At the GGA-PBEsol level, Fe4CoNi2 (space group Fmm2) shows a computed band gap E_g of 0.00 eV.
According to SevenNet-l3i5 (machine-learned potential), Ba3SrTaNbO9 (space group P3m1) has a max. Γ phonon freq. (computed cell) of 800.4 1/cm.
According to r²SCAN, a nitrogen substitutional on oxygen (site 6 of 7) in K3Na3Nb8P5O35 (space group R32) (1 of 35 replaced) has a substitution energy E_sub of 2.97 eV.
At the SOGGA level, an oxygen substitutional on nitrogen in Rb2TeN2 (space group C2/c) (1 of 12 replaced) shows a total spin moment m_s of the cell of 0.999 μB and a maximum atom-resolved spin moment of 0.418 μB.
At the HSE06+D3(BJ) level, Zn substituting for B (site 2 of 2) in BS2 (space group P21/c) (1 in 8) (remark: doubtful: it includes the strain energy of another functional's geometry) shows a substitution energy E_sub of 1.41 eV.
At the PET-OMAD-S (machine-learned potential) level, a Ta2CN(11-20) slab (space group P-6m2) (film 7.4 angstroms in thickness) shows a surface energy γ of 2.88 J/m^2.
According to LDA+U, VOBr2 (space group Immm) has a magnetic moment of 0.25 μ_B/atom.
At the r²SCAN level, Ca4MnHgO6 (space group C2/m) (remark: doubtful: the cell is unstable against strain in DFT) shows a bulk elastic modulus of 123 GPa.